DFT results

free-standing (211) slab of antipolar orthorhombic (Pbca) Hf0.5Zr0.5O2 with 5 cation layers, indexed on a 10.0 × 5.2 × 5.1 Å cell, Hf and Zr in alternate planes, with 3 HF taken up on each face per 90 Å² cell
functional: r2SCAN on r2SCAN+rVV10 geometries
remark: not checked against measurements
surface energy (mean of both faces, relative to the crystal and free HF at 0 K): 0.22 J m⁻²
E_form from bulk monoclinic P21/c and free molecular HF at 0 K: 104.1 meV per cation
relative energy of the parent bulk polymorph, referenced to bulk monoclinic P21/c: 40.9 meV per cation
binding energy per adsorbed HF relative to the pristine film (negative for favorable binding): -2.032 eV

nonpolar o-phase (Pbcn) HfO2 (010) film with 6 layers of metal ions and vacuum on both sides, indexed on a 4.9 × 5.7 × 5.2 Å cell, with 1 H2O taken up on each face per 25 Å² cell
functional: PBEsol on r2SCAN+rVV10 geometries
remark: the same calculation in r2SCAN+rVV10 missed its lab check; it may have no barrier to the lower form; only metastable
surface energy (mean of both faces, relative to the crystal and free H2O at 0 K): 0.53 J m⁻²
binding energy per adsorbed H2O relative to the pristine film (negative for favorable binding): -1.421 eV